Simulation summary

We ran DFT (r2SCAN) on AlHf3N2 in P63/mmc and found that its permittivity at 633 nm (ε1) is -1.2 and its permittivity at 633 nm (ε2) is 37.
We ran DFT (r2SCAN) on Li2NbO3 in Immm and found that its width of hyperbolic range is 1.96 eV and its mean interband ε2 from 800 to 2500 nm is 0.07.
We ran DFT (r2SCAN) on Mg8Rh2Ga in C2/m and found that its electrons per atom (filled shells, Rh 4d) is 9.0, its band centre from the Fermi level (filled shells, Rh 4d) is -2.22 eV, its electrons per atom (filled shells, Ga 4s) is 1.7, its band centre from the Fermi level (filled shells, Ga 4s) is -6.20 eV, its electrons per atom (filled shells, Ga 4p) is 3.7 and its band centre from the Fermi level (filled shells, Ga 4p) is -2.43 eV.
We ran DFT (r2SCAN) on MnTa4Se8 in P63/mmc and found that its mean Bader charge (Mn) is 1.17 e, its mean Bader charge (Ta) is 1.53 e and its mean Bader charge (Se) is -0.91 e.